Calculations on NbN [P63mc] with MS2 yield a density of states within about 0.2 eV of the Fermi energy of 0.267 states/eV per atom and an average Fermi velocity of 3.095 10⁵ m/s. With AM05, we obtain for PbFe₂SnO₆ [Fm3̄m, No. 225] a density of states within about 0.2 eV of the Fermi energy of 0.410 states/eV per atom, a spin polarization near EF of -1.67 % and a maximum atom-resolved spin moment of 2.711 μB. With WC, we obtain for Ta₂WCN₂ [Amm2, No. 38] a density of states within about 0.2 eV of the Fermi energy of 0.144 states/eV per atom. With LDA (VWN), we obtain for Zn₇Cu₃ [C2, No. 5] a density of states within about 0.2 eV of the Fermi energy of 0.247 states/eV per atom. Calculations on fcc Ir [Fm-3m] with DFT-r2SCAN yield a density of states within about 0.2 eV of the Fermi energy of 0.882 states/eV per atom and an average Fermi velocity of 8.154 10⁵ m/s. Calculations on CrHfCN [P4/mmm, No. 123] with DFT-PBE yield a density of states within about 0.2 eV of the Fermi energy of 0.443 states/eV per atom, an average Fermi velocity of 4.023 10⁵ m/s, a spin polarization near EF of 46.55 % and a maximum atom-resolved spin moment of 2.175 μB. Calculations on W₆Mo [Fmmm, No. 69] with r2SCAN+rVV10 yield a density of states within about 0.2 eV of the Fermi energy of 0.412 states/eV per atom. Calculations on AlB2-type YB2 [P6/mmm] (+2.4% biaxial strain in the (0001) plane) with DFT-PBE yield a density of states within about 0.2 eV of the Fermi energy of 0.309 states/eV per atom, an average Fermi velocity of 6.049 10⁵ m/s, a total energy per atom referenced to zero strain of 15.63 meV per atom and an average in-plane stress (σxx + σyy)/2 (tensile > 0) of 8.715 GPa. With DFT (LDA), we obtain for ZrVSiGe [Pmm2, No. 25] a density of states within about 0.2 eV of the Fermi energy of 0.553 states/eV per atom. Calculations on Cd₄As₂S [P3m1, No. 156] ((0001) biaxial strain, ε = -3%) with DFT-PBE yield a density of states within about 0.2 eV of the Fermi energy of 0.103 states/eV per atom, a total energy per atom referenced to zero strain of 15.98 meV per atom and an average in-plane stress (σxx + σyy)/2 (tensile > 0) of -2.937 GPa. Calculations on SrN2 [I4/mmm] with PBEsol+D3(BJ) yield a density of states within about 0.2 eV of the Fermi energy of 0.476 states/eV per atom and an average Fermi velocity of 5.410 10⁵ m/s. Calculations on CoMo [Pm3̄m, No. 221] with optB88-vdW yield a density of states within about 0.2 eV of the Fermi energy of 1.663 states/eV per atom, a spin polarization near EF of -26.02 % and a maximum atom-resolved spin moment of 1.434 μB.